DFT results

r2SCAN gives Sr2PtSi2 (No. 12) a Pt 5d electron count per atom (filled states) of 9.1, an EF-referenced center of mass of the occupied Pt 5d partial DOS of -3.86 eV, a Si 3p electron count per atom (filled states) of 3.4 and an EF-referenced center of mass of the occupied Si 3p partial DOS of -2.43 eV. r2SCAN+U+rVV10 gives CaPbCrCl6 (No. 9) a calculated smallest direct band-gap energy Eg,dir of 1.48 eV and a calculated E_gap with SO coupling of 1.33 eV. r2SCAN+rVV10 gives C10H12N6O2 (No. 14) a C 2p electron count per atom (filled states) of 2.7, a carbon 2p band centre (filled states only, valence band top at zero) of -5.18 eV, a H 1s electron count per atom (filled states) of 0.6, a hydrogen 1s band centre (filled states only, valence band top at zero) of -6.55 eV, an O 2p electron count per atom (filled states) of 5.0 and an oxygen 2p band centre (filled states only, valence band top at zero) of -3.48 eV. r2SCAN predicts that Ni3Cu2 (No. 166) has a shear modulus μ of 81.2 GPa, a Young's modulus E of 214 GPa, a Poisson ratio (ν) of 0.32, a theoretical density of 9.30 g cm⁻³, an inverse volume compressibility of 194 GPa and a universal anisotropy factor AU of 1.2.